Calculated properties

- rhombohedral Ta₃Ru₄Zn [R3̄m]: N12 formation energy from the elements -0.40 eV atom⁻¹
- orthorhombic CsTlCu₂Cl₄ [I222]: DFT-LDA (remark: doubtful: it includes the strain energy of another functional's geometry) formation energy from the elements -1.03 eV atom⁻¹
- cubic PuGe₃ [Pm3̄m]: DFT (PBEsol) (remark: not the ground state) formation energy from the elements -0.54 eV atom⁻¹
- MgCd2Sn2Se5 [R-3m]: SevenNet-l3i5 (machine-learned potential) formation energy from the elements -0.59 eV atom⁻¹
- RbNaPb2P2 [P3m1]: DFT-LDA (remark: doubtful: it includes the strain energy of another functional's geometry) formation energy from the elements -0.26 eV atom⁻¹
- tetragonal Ca₂Ag₄Zn₃Ga [P4̄m2]: DFT (PBEsol) formation energy from the elements -0.22 eV atom⁻¹
- trigonal CsCaBiBr₆ [P3̄1m]: WC (remark: doubtful: it includes the strain energy of another functional's geometry) formation energy from the elements -1.63 eV atom⁻¹
- monoclinic C₇H₃F₂Sb [P2₁/m]: rVV10 formation energy from the elements -0.18 eV atom⁻¹
- rhombohedral Sn₂Cd₃Se₃Te₂ [R3̄m]: DFT (PBEsol) formation energy from the elements -0.38 eV atom⁻¹
- Fe2PtNiSi4 [Amm2]: DFT (PBEsol) formation energy from the elements -0.49 eV atom⁻¹
- monoclinic C₁₂H₁₆CdN₂O₈ [C2/m]: HSE06+D3(BJ) (remark: doubtful: it includes the strain energy of another functional's geometry) formation energy from the elements -0.56 eV atom⁻¹
- BaYLiTe3 [Cmcm]: PET-OMAD-S (machine-learned potential) formation energy from the elements -1.48 eV atom⁻¹
- rhombohedral Pd₂S₃ [R3̄m]: PET-OMat-S (machine-learned potential) (remark: doubtful: it includes the strain energy of another functional's geometry) formation energy from the elements -0.16 eV atom⁻¹
- monoclinic Zr₂TiTe₆ [C2/m]: MACE-MPA-0 (machine-learned potential) (remark: doubtful: it includes the strain energy of another functional's geometry) formation energy from the elements -0.83 eV atom⁻¹
- trigonal In₂Al₆As₇Bi [P3m1]: DFT-LDA (remark: doubtful: it includes the strain energy of another functional's geometry) formation energy from the elements -0.30 eV atom⁻¹
- cubic Sc₂GeO₄ [Fd3̄m]: DFT-LDA (remark: doubtful: it includes the strain energy of another functional's geometry) formation energy from the elements -3.03 eV atom⁻¹
- AlB4N3P2 [R3m]: r2SCAN meta-GGA formation energy from the elements -0.62 eV atom⁻¹
- orthorhombic Cu₂Sc₄AsPSe₄ [C222]: DFT (PBEsol) formation energy from the elements -0.92 eV atom⁻¹
- tetragonal RhGa₂ [P4/mmm]: MACE-MPA-0 (machine-learned potential) formation energy from the elements -0.51 eV atom⁻¹
- cubic Ru₇Ni [Fm3̄m]: SevenNet-0 (machine-learned potential) formation energy from the elements 0.10 eV atom⁻¹
- tetragonal Cr₂MoCu₁₂ [I4/m]: PET-OMat-S (machine-learned potential) formation energy from the elements 0.21 eV atom⁻¹
- tetragonal CeLi₂In [P4/mmm]: r2SCAN meta-GGA formation energy from the elements -0.06 eV atom⁻¹
- trigonal WMoS₂Se₂ [P3m1]: rev-vdW-DF2 formation energy from the elements -0.80 eV atom⁻¹
- hexagonal BaSrPt₂Si₂ [P6̄m2]: r2SCAN meta-GGA formation energy from the elements -0.93 eV atom⁻¹